compound	space group	case	functional	remark	substitution energy [eV]
orthorhombic perovskite PbZrO3	Pbam	Ge(Pb) (8-fold site), 1 in 8	r2SCAN+rVV10	-	0.61
NiWO4	P2/c	Se(O) (next to 1 Ni and 2 W), 1 in 16	optPBE-vdW	not the ground state; doubtful: it includes the strain energy of another functional's geometry	4.83
MnFe2Al	Fm-3m	Zn substituting for Mn, 1 in 8	r2SCAN-L	not the ground state; doubtful: it includes the strain energy of another functional's geometry	0.00
Cd7S2Se3Te2	Cm	Cl(Te) (site 1 of 2), 1 in 6	DFT-r2SCAN	-	-0.11
NiBiTe	Pmn21	Co(Ni), 1 in 8	DFT-PBEsol	-	0.21
K4Cu2SbBi	Amm2	Hg(Cu), 1 in 8	DFT (LDA)	doubtful: it includes the strain energy of another functional's geometry	-0.16
Hf2Nb2In	I4/mmm	Zn(In), 1 in 5	SevenNet-0 (machine-learned potential)	doubtful: it relaxed to a cell whose proportions differ from the given one's by over 8%	0.22
α-As2Se3	-	Bi(Se) (site 2 of 3), 1 in 24	r2SCAN+D3(BJ)	-	1.14
In4Al3As2Sb5	Cm	Mg(In) (site 3 of 4), 1 in 12	DFT-r2SCAN	-	0.10
In2SnS	I-42d	Sb substituting for Sn, 1 in 8	DFT-r2SCAN	-	0.08
TaPd	P4/nmm	Au(Pd), 1 in 16	optPBE-vdW	doubtful: it includes the strain energy of another functional's geometry	0.56
K2AuSb	Cmcm	Cd(Au), 1 in 8	DFT-PBEsol	doubtful	0.85
Mn3Al4	I4/mmm	Cu(Mn) (8-fold site), 1 in 15	r2SCAN+rVV10	doubtful: it includes the strain energy of another functional's geometry	0.01
HfNbRh6	P-6m2	Au substituting for Rh (site 2 of 2), 1 in 18	DFT-PBEsol	-	0.29
CaLaBi6	P4/mmm	Si substituting for Bi (next to 8 Bi and 4 Ca), 1 in 24	DFT-r2SCAN	doubtful	1.23
V2Te	P4/nmm	P substituting for Te, 1 in 8	rVV10	-	-0.70
TiNiAl5	R3m	Zr(Ti), 1 in 4	DFT-r2SCAN	-	0.35
Th2S2SeH2	-	As(Se) in a sheet, 1 in 4	DFT-r2SCAN	-	2.76
SrYZn2Ga2	C2/m	Ta(Sr), 1 in 4	BLYP	doubtful: it includes the strain energy of another functional's geometry	3.44
Ru3Pt4NiAl4	Cm	Cu(Pt) (next to 3 Al and 5 Ru), 1 in 12	optB88-vdW	doubtful: it includes the strain energy of another functional's geometry	1.17
Ti3Ru2Cu	P4/mmm	Pd(Cu), 1 in 4	DFT-r2SCAN	-	-0.92
Hf4SnC2Bi	P-6m2	Ga(Sn), 1 in 4	r2SCAN+SOC	doubtful	-0.07
PdCuZn2	P4/mmm	Pt substituting for Pd, 1 in 8	DFT-r2SCAN	-	-0.22
TiTa2WN4	P3m1	Nb(Ta) (site 1 of 2), 1 in 8	DFT-r2SCAN	-	-0.05